Computed values

| Compound | Case | Method | Remark | Result |
|---|---|---|---|---|
| R-3m YOF(0001)/single-layer HfSe2 | - | r2SCAN+rVV10 | this method missed its lab check | clamped-ion relative permittivity of the film in the thickness direction 3.11 |
| P63mc CdS(10-10)/I41/a BaMoO4(101) | - | r2SCAN+rVV10 | - | work of interfacial separation 0.55 J m⁻²; shortest film–substrate distance 2.26 Å; interface dipole Δ 1.75 eV |
| P63/mcm Nb5N6(0001)/P42/mnm TiO2(101) | - | r2SCAN+rVV10 | this method failed a lab check: work of separation | work of interfacial separation 2.33 J m⁻² |
| VIr on CdTe(001) | - | r2SCAN | - | areal energy density of the interface 1.55 J m⁻² |
| Fm-3m Rh(100) on P63mc ZnO(11-20) | - | r2SCAN+rVV10 | - | shortest film–substrate distance 2.13 Å; interface dipole Δ 0.38 eV |
| Pbam Y4C5(010)/P63/mmc WS2(0001) | - | r2SCAN+rVV10 | - | shortest film–substrate distance 2.68 Å; interface dipole Δ -1.30 eV |
| largely disordered Zn3Hf–HfO2 interface, with 4.5 O/nm² at the interface | - | r2SCAN with HSE06 band edges | a learned potential made the glass; doubtful | EF − Ev at the interface 4.028 eV |
| P-3m1 HfS2(0001)/P63/m Si3N4(0001) | - | r2SCAN+rVV10 | - | work of interfacial separation 1.24 J m⁻²; shortest film–substrate distance 2.10 Å; interface dipole Δ -0.41 eV |
| Al_Si substitutional defect at the Si(001)-SiO2 interface, graded-interface model | 1.69·10¹⁴ at./cm² | HSE06 | an idealized interface; this method failed its lab check | interface segregation energy E_seg with respect to bulk Si -0.88 eV |
| P6422 TaSi2(10-10) on I-42m Zr3GeO8(101) | - | r2SCAN+rVV10 | this method failed a lab check: work of separation | work of interfacial separation 2.19 J m⁻² |
| ZrAg/ZnO(10-10) | - | r2SCAN | - | areal energy density of the interface -3.61 J m⁻² |
| LaxY1−xScO3 (x = 0.5)/SrGeO3 heterostructure on a (001) SrTiO3 substrate | - | a dielectric-dependent hybrid + SOC | this method failed a lab check: barrier for electrons | CBO (SrGeO3 relative to La0.5Y0.5ScO3) -4.200 eV |
| I-43m Pd16S7(110)/Pm-3m TbHg(110) | - | r2SCAN+rVV10 | - | work of interfacial separation 3.38 J m⁻²; shortest film–substrate distance 2.62 Å; work function difference (Pd16S7 minus TbHg) 1.23 eV |
| Fddd TiGe2(010) on I-42d SiO2(101) | - | r2SCAN+rVV10 with HSE06 band edges | this method failed a lab check: a barrier's change between two metals on one substrate | Ec − EF at the interface 3.64 eV; EF − Ev at the interface 4.18 eV |
| P-4m2 AlGaAs2(100) [zincblende (110)]/Fm-3m PbS(100) | - | r2SCAN+rVV10 | - | work of interfacial separation 0.51 J m⁻²; shortest film–substrate distance 2.36 Å; interface dipole Δ 1.19 eV |
| Ta5Si3/Si(100), with Al segregation | - | r2SCAN with HSE06 band edges | this method failed its lab check | Ec − EF at the interface 0.45 eV; EF − Ev at the interface 0.67 eV |